Calculated properties

With Stillinger-Weber (force field), we obtain for Hg7Se5Te2 (R3m) a shear modulus (Hill average) of 16.67 GPa, a Young's modulus (Hill average) of 44.79 GPa, an elastic constant C11 of 70.95 GPa, an elastic constant C12 of 36.59 GPa, an elastic constant C13 of 34.70 GPa and an elastic constant C33 of 76.39 GPa.

With PBEsol, we obtain for Lu$_3$Cu$_2$AgO$_6$ (C2/m) a transverse speed of sound in a polycrystal of 2.120 km/s and an elastic Debye temperature of 290.8 K.